GGA-PBEsol gives rhombohedral SrCaPt3Zn intermetallic [R3m] (at 5 GPa) a density of states within about 0.2 eV of the Fermi energy of 0.272 states/eV per atom. r2SCAN+SOC predicts that Zr2InN MAX phase (-0.75% biaxial strain in the (0001) plane) has a density of states within about 0.2 eV of the Fermi energy of 0.392 states/eV per atom, an E(ε) − E(0) of 1.566 meV atom⁻¹ and a half-trace of the in-plane stress tensor (compression negative) of -1.936 GPa.